compound, symmetry, system, theory, remark, result
"hydroxylated wurtzite ZnO(10-10) with 3.0 singly coordinated (terminal) OH, 3.0 bridging OH and 3.0 H₂O per nm²", -, "reaction O-H* + BCl3 → O-BCl2* + HCl (first ligand exchange), 1.34 nm² simulation cell", HSE06-D3(BJ)//r²SCAN+rVV10, not checked against measurements, "reaction energy ΔE, separated reactants → separated products, at the most favorable site found -1.31 eV"
Si₂N₂O/Si(001) interface, -, Si atom (bonded to 3 N at 1.64 to 1.85 Å and 1 O at 1.66 Å; 0.0 Å from the defect's centre; 3.6 Å into the amorphous Si2N2O from the interface) at a Si dangling bond (backed by two N and one O) (charge +1; 3.6 Å into the amorphous Si2N2O from the interface) in a stack, r²SCAN ΔSCF on HSE06 geometries, atoms' shifts narrowly missed their lab check; one small model of the interface; the frozen core made Si's shifts 12% too large in test molecules, Si 2p core-level shift relative to the same atom in the defect-free structure 1.53 eV
w-aluminum nitride, -, "germanium on the aluminum site neighboring yttrium on the aluminum site (Ge_{Al}–Y_{Al}), charge 0, spin 1/2, about C1 symmetry, nucleus: Al with 4 N at 1.87 to 1.89 Å, 3.17 Å from the atom with the most spin", r²SCAN on HSE06 geometries, this charge is never the stable one, quadrupole coupling constant CQ(²⁷Al) 1.60 MHz; local spin population from Voronoi analysis 0.014 electrons
V_Si near the SiO₂/Si₀.₇₅Ge₀.₂₅(110) interface (Si₀.₇₅Ge₀.₂₅ pseudomorphic to Si), -, "Si₀.₇₅Ge₀.₂₅ side of interface 1, d = 6.7 Å, NN = 2 Ge + 2 Si", HSE06, one site in one model; shallow levels aren't counted, most stable defect charge state with the Fermi energy at the valence-band maximum of Si₀.₇₅Ge₀.₂₅ 0.00 e; charge state with the lowest formation energy for EF at the CBM of Si₀.₇₅Ge₀.₂₅ -2 e
θ-Al2O3, C2/m, "Hf on Al's site next to a vacancy of Al, charge 0, spin 1, on the Al site with 4 O at a mean 1.77 Å and the Al site with 4 O at a mean 1.77 Å, about Cs symmetry", PBEsol on HSE06 geometries, the ground state is unsure, N↑ − N↓ summed over all Al atoms -0.02 electrons; N↑ − N↓ summed over all Hf atoms 0.00 electrons; N↑ − N↓ summed over all O atoms 2.02 electrons
NH₄⁺-assisted cleavage by F⁻ of the Ge–Si bond in a Ge(SiH₃)₂(OH)-SiH₃ cluster representing SiGe in water, -, "3 additional explicit water molecules, 1 M preassociated etchant, direct pathway without adduct formation", ωB97M-V/C-PCM//B3LYP-D4, "this method missed its lab check; the change with temperature is unreliable; rough, as its top isn't a saddle; ωB97M-V's barriers for Ge and SiGe are far above those from measured etch rates", decadic logarithm of the Eyring–Polanyi rate per bond in s⁻¹ at 80 °C with the pre-formed etchant complex at 1 mol dm⁻³ -10.0
"Ru(0001), with a full layer of H in fcc hollows", -, "C atom (in C8H22N2Si; bonded to 3 C and N; C-C 1.52 to 1.53 Å, C-N 1.54 Å) of reacted SiH2(NHtBu)2 (turned into C8H23N2Si (with H from the slab, on Ru)), coverage 0.63 per nm²", RPBE ΔSCF on r²SCAN+rVV10 geometries, "not checked against measurements; other products may be lower; the hole is probably overscreened in this small cell; a charge-transfer final state, so the main line may lie higher", "core-level C 1s binding-energy shift (relative to C bonded to N and 3 C in gaseous SiH2(NHtBu)2, after adding the adsorbate-free surface's work function) 0.74 eV"
"CH₃C(CH₃)NCCH₃ adsorbate on Ni₂Al₃(10-11), Al-terminated", -, -, rev-vdW-DF2, -, "shortest C-Al distance (adsorbate C, surface Al) 2.03 Å; shortest N-Al distance (adsorbate N, surface Al) 1.99 Å; length of the longest C-C bond within the adsorbed species 1.52 Å; longest intra-adsorbate C-N bond length 1.47 Å"
atomic H adsorbed on Si-terminated NbSi2(10-12) precovered with 7.8 CH3O per nm², -, 1.53 nm² cell, r²SCAN+rVV10//rev-vdW-DF2, the same calculation in rev-vdW-DF2 missed its lab check on clean surfaces; the surface itself rearranges, reaction energy of formation from gaseous H₂ -0.17 eV; ΔE_ads relative to the clean surface (positive = weaker adsorption) 0.37 eV
zinc-blende ZnS, F-43m, Ti on Zn's site, r²SCAN with HSE06 band edges, a further charge may be stable; this method missed its lab check, highest stable defect charge state 2 e; lowest stable net charge 0.00 e
HfZrO4, Pc, "Sr on Hf's site next to Ta on Hf's site, polar orthorhombic phase, Hf and Zr in alternate (001) planes, charge 0, spin 1/2, about C1 symmetry", r²SCAN on HSE06 geometries, this charge is never the stable one, N↑ − N↓ summed over all Hf atoms -0.02 electrons; N↑ − N↓ summed over all O atoms 1.00 electrons; N↑ − N↓ summed over all Sr atoms 0.02 electrons; N↑ − N↓ summed over all Ta atoms 0.00 electrons; N↑ − N↓ summed over all Zr atoms -0.01 electrons
tantalum diboride (TaB₂), P6/mmm, indium on the tantalum site (In_{Ta}), RPBE on r²SCAN geometries, not checked against measurements, dissolution energy of In with elemental bulk In and Ta as reference states 5.40 eV
zirconia (ZrO₂), P2₁/c, "baddeleyite, a < b < c, β = 99°, uniaxial tensile stress along [001]", RPBE, the same calculation in r2SCAN missed its lab check; the functionals may not fail in the same way, ideal strength in tension (first peak of the true stress vs. strain curve) 8.16 GPa
regular Si-O bond near the interface of SiO₂ on the polar faces of Al₀.₂₅Ga₀.₇₅N, -, "1.4 Å into the amorphous SiO2 from interface 2, the N face, (000-1), of Al0.25Ga0.75N against SiO2, total charge 0, reaction: Si-O + H2 → Si-H + H-O", RPBE, one path at one site in one model; the bonds that change differ from those named; the reactants have a lower arrangement; not checked against measurements, "EIS − E(site⁰) − E(H₂, gas) 0.26 eV"
biaxially strained (+1.5%) clean Si(001)-(2×1), -, "reaction Sb (adatom) + Si (top layer) → Sb (top layer) + Si (adatom) (an adatom's exchange into the top layer), 2.44 nm² simulation cell", HSE06-D3(BJ)//r²SCAN+rVV10, not checked against measurements; a bare dimer is flat rather than buckled in some state; on this stretched face a flat dimer may be lower, energy change of the reaction -0.13 eV
the aqueous equilibrium [NbO(H2PO4)(OH)2(H2O)2] + H3PO4 ⇌ [NbO(H2PO4)2(OH)(H2O)2] + H2O, -, "ligand, in any protonation state: phosphate", r²SCAN-D4/SMD//B3LYP-D4 with no outer waters, "not checked against measurements, and ωB97M-V/SMD's mean absolute error on binding constants is 9.3 log units", log10(Keq) at T = 25 °C 6.4